Task: estimate the BEEF-vdW result for a neutral arsenic-on-iron antisite in As2FeZr [#129] (pure-element reservoirs, 32-atom supercell) (remark: doubtful: it includes the strain energy of another functional's geometry).
Answer: energy of formation 2.72 eV

Q: What does HSE06 hybrid DFT give for Pb4SSe2Te [#123]?
A: The mixing energy relative to Pb4STe3 and Pb4SSe3 in the P4/mmm structure is 10.65 meV atom⁻¹.

Q: What does DFT-LDA give for a sheet of AsSeCl [P21/m] (1 layer)?
A: The calculated smallest direct gap is 1.344 eV.

Q: What does PBEsol+DMFT give for the CoRuTa(10-10) surface [#194] (7.3 Å thick film)?
A: The largest screened d-shell local moment in the paramagnetic phase is 0.712 μ_B, the instantaneous d-shell moment (maximum over sites) is 1.518 μ_B and the mass enhancement m*/m is 2.057.

Q: What does r2SCAN+SOC give for Hf2Zr7 [#189]?
A: The near-Fermi-level density of states (DOS, window half-width ≈ 0.4 eV) is 1.029 states/eV per atom.

Task: estimate the DFT (PBEsol) result for Al2As4Ga3Sb [#8] (remark: without LO-TO splitting).
Answer: top zone-centre optical mode 357 cm-1

Q: What does r2SCAN meta-GGA give for BiBr6InTl2 [#146]?
A: The lattice constant a is 8.146 Å and the unit-cell edge length c is 20.56 Å.

Task: estimate the r2SCAN meta-GGA result for B5C3Hf8 [#139].
Answer: near-Fermi-level density of states (DOS, window half-width ≈ 0.4 eV) 0.388 states/eV per atom

Q: What does r2SCAN+D3(BJ) give for a neutral indium-on-gallium antisite (next to 1 Ga and 3 Se) in Ga5In3Se4Te4 [#6] (pure-element reservoirs, 32-atom supercell)?
A: The energy of formation is -0.08 eV.

Q: What does MS-PBEl give for a neutral niobium-on-barium antisite (site 1 of 2) in Ba3NbO9Ti2 [#164] (pure-element reservoirs, 30-atom supercell) (remark: doubtful: it includes the strain energy of another functional's geometry)?
A: The energy of formation is 5.47 eV.

Task: estimate the DFT (PBEsol) result for K4Pd2Se3Te [#8].
Answer: bulk modulus B 28 GPa

Task: estimate the r2SCAN meta-GGA result for C substituting for N (next to 1 Si) in HfGe4SiN8 [R3m] (1 in 32).
Answer: cell spin magnetic moment 1 μ_B and largest local magnetic moment (spin contribution) 0.466 μ_B

Q: What does DFT (PBEsol) give for the Al4Pd5Ta(101) surface [#123] (11.6 Å thick film)?
A: The near-Fermi-level density of states (DOS, window half-width ≈ 0.2 eV) is 0.543 states/eV per atom.

Q: What does r2SCAN meta-GGA give for the (11-20) surface of Sc2PAs [R-3m] (5.6 Å film)?
A: The surface formation energy is 1.67 J/m2.

Q: What does r2SCAN+SOC give for the (001) surface of Nb2VAu2 [I4/mmm] (15.2 Å film)?
A: The near-Fermi-level density of states (DOS, window half-width ≈ 0.2 eV) is 0.760 states/eV per atom.

Q: What does DFT (PBEsol) give for a neutral H interstitial in Ba4SrSn3O12 [Im-3m] (40-atom cell)?
A: The near-Fermi-level density of states (DOS, window half-width ≈ 0.4 eV) is 0.713 states/eV per atom.